Simulation summary

Crystal	Symmetry	Case	Theory	Remark	Surface energy per unit area [J/m2]
Bh PtCo(112̄0)	P6̄m2	6.7 Å film	PBE	doubtful: it includes the strain energy of another functional's geometry	2.39